DFT results

According to GGA-PBEsol, Ti6SiAs (Pm-3) has a density of states within about 0.2 eV of the Fermi level of 1.459 states/eV per atom, a shear modulus (Hill average) of 59.80 GPa, a Young's modulus (Hill average) of 156.9 GPa, an elastic constant C11 of 247.5 GPa, an elastic constant C12 of 84.73 GPa and an elastic constant C44 of 48.56 GPa.
At the HSE06 hybrid DFT level, NiAuIn2 (R3m) shows a density of states within about 0.2 eV of the Fermi level of 0.397 states/eV per atom and a mean Fermi velocity of 7.597 10⁵ m/s.
According to vdW-DF3-opt1, Nb3Mo2 (I4/mmm) has a density of states within about 0.2 eV of the Fermi level of 0.740 states/eV per atom.
At the WC level, B4AlSb3As2 (Imm2) ([001] axis strained uniaxially by +2.25%) shows a density of states within about 0.2 eV of the Fermi level of 0.076 states/eV per atom.
According to r2SCAN meta-GGA, Sn5GeSi3C (Cm) (at 1.5 GPa) has a density of states within about 0.2 eV of the Fermi level of 0.047 states/eV per atom.
According to WC, HfZrAg (I4mm) has a density of states within about 0.2 eV of the Fermi level of 0.522 states/eV per atom and a mean Fermi velocity of 4.288 10⁵ m/s.
At the BEEF-vdW level, LuPt3B (P4mm) shows a density of states within about 0.2 eV of the Fermi level of 0.188 states/eV per atom.
According to r2SCAN meta-GGA, Ta2MoCB2 (Pm) has a density of states within about 0.2 eV of the Fermi level of 0.323 states/eV per atom, a Drude plasma energy (mean over directions) of 3.101 eV and a resistivity times mean free path, ρλ (mean over directions) of 21.30 10⁻¹⁶ Ω m².
At the rVV10 level, TiSTe (P-6m2) (at 3 GPa) shows a density of states within about 0.2 eV of the Fermi level of 0.829 states/eV per atom, a spin polarisation near the Fermi level of 24.34 % and a largest spin moment on one atom of 0.176 μB.
According to r2SCAN meta-GGA, In3BP3Sb (P3m1) (constrained to the Ga3BP3Sb lattice) has a density of states within about 0.2 eV of the Fermi level of 0.201 states/eV per atom.
At the MS-B86bl level, VNi (Pm-3m) shows a density of states within about 0.2 eV of the Fermi level of 1.187 states/eV per atom, a mean Fermi velocity of 3.058 10⁵ m/s, a spin polarisation near the Fermi level of 11.02 % and a largest spin moment on one atom of 1.576 μB.
At the optB88-vdW level, TiMoP2 (P-3m1) shows a density of states within about 0.2 eV of the Fermi level of 0.515 states/eV per atom and a mean Fermi velocity of 2.967 10⁵ m/s.
According to HSE12s, Hf2AuC (R3m) has a density of states within about 0.2 eV of the Fermi level of 0.834 states/eV per atom and a mean Fermi velocity of 2.991 10⁵ m/s.
At the GGA-PBEsol level, Hf2WTiSi4 (Pmm2) (on the lattice of Nb2WTiSi4) shows a density of states within about 0.2 eV of the Fermi level of 0.617 states/eV per atom.
At the rev-vdW-DF2 level, WTa3 (Cmmm) shows a density of states within about 0.2 eV of the Fermi level of 1.060 states/eV per atom and a mean Fermi velocity of 4.979 10⁵ m/s.
At the HSEsol level, Au2ZnGe (Fm-3m) shows a density of states within about 0.2 eV of the Fermi level of 0.393 states/eV per atom and a mean Fermi velocity of 9.943 10⁵ m/s.
According to GGA-PBEsol, Ti2PdSi2 (Immm) has a density of states within about 0.2 eV of the Fermi level of 0.732 states/eV per atom, a shear modulus (Hill average) of 93.11 GPa, a Young's modulus (Hill average) of 235.5 GPa, a Poisson's ratio (Hill average) of 0.265, a longitudinal speed of sound in a polycrystal of 7.060 km/s and a transverse speed of sound in a polycrystal of 3.993 km/s.
According to DFT-LDA, CaNi3ZnAl (P2/m) ([100] axis strained uniaxially by -1.5%) has a density of states within about 0.2 eV of the Fermi level of 0.543 states/eV per atom, an energy relative to the unstrained cell of 1.721 meV/atom and a uniaxial stress, positive in tension of -2.679 GPa.
At the r²SCAN+SOC level, Hf3ZrC2N2 (P4/mmm) shows a density of states within about 0.2 eV of the Fermi level of 0.208 states/eV per atom.
At the LDA (VWN) level, Hf4ON (Cmmm) (on the lattice of Hf4CN) shows a density of states within about 0.2 eV of the Fermi level of 0.415 states/eV per atom.
At the GGA-PBEsol level, LaAgSi (I-4m2) shows a density of states within about 0.2 eV of the Fermi level of 0.748 states/eV per atom, a Drude plasma energy (mean over directions) of 2.797 eV, a Drude plasma energy (in the basal plane) of 3.156 eV, a Drude plasma energy (along c) of 1.885 eV, a resistivity times mean free path, ρλ (mean over directions) of 20.30 10⁻¹⁶ Ω m² and a resistivity times mean free path, ρλ (in the basal plane) of 15.77 10⁻¹⁶ Ω m².
According to DFT-LDA, TaZnPtNi (I-4m2) has a density of states within about 0.2 eV of the Fermi level of 0.649 states/eV per atom and a mean Fermi velocity of 3.004 10⁵ m/s.
According to rMS-RPBEl, Pd2Si3 (P63/mmc) has a density of states within about 0.2 eV of the Fermi level of 0.266 states/eV per atom.
At the r2SCAN meta-GGA level, ErFe2Si2 (I4/mmm) (remark: doubtful: the cell isn't fully relaxed) shows a density of states within about 0.2 eV of the Fermi level of 0.876 states/eV per atom, a spin polarisation near the Fermi level of -56.20 % and a largest spin moment on one atom of 2.864 μB.
At the DFT-LDA level, delta′-NbN (P63/mmc) ([0001] axis strained uniaxially by -0.8%) shows a density of states within about 0.2 eV of the Fermi level of 0.205 states/eV per atom, a mean Fermi velocity of 5.008 10⁵ m/s, an energy relative to the unstrained cell of 1.326 meV/atom and a uniaxial stress, positive in tension of -4.834 GPa.
At the r²SCAN+SOC level, HfZrCTe (P63mc) shows a density of states within about 0.2 eV of the Fermi level of 0.220 states/eV per atom.
According to r²SCAN+D3(BJ), AgLa2 (P4/mmm) has a density of states within about 0.2 eV of the Fermi level of 1.271 states/eV per atom.
At the DFT-LDA level, NaCl-type SnAs shows a density of states within about 0.2 eV of the Fermi level of 0.306 states/eV per atom and a mean Fermi velocity of 15.31 10⁵ m/s.
According to HISS, HfS (P63/mmc) has a density of states within about 0.2 eV of the Fermi level of 0.267 states/eV per atom and a mean Fermi velocity of 5.416 10⁵ m/s.
According to DFT-LDA, CuO (F-43m) has a density of states within about 0.2 eV of the Fermi level of 1.114 states/eV per atom and a mean Fermi velocity of 2.947 10⁵ m/s.
At the WC level, Cr5Al (P4/mmm) (remark: doubtful) shows a density of states within about 0.2 eV of the Fermi level of 0.249 states/eV per atom, a spin polarisation near the Fermi level of -43.78 % and a largest spin moment on one atom of 1.910 μB.
At the GGA-PBEsol level, Bi2In2S (R-3m) shows a density of states within about 0.2 eV of the Fermi level of 0.450 states/eV per atom.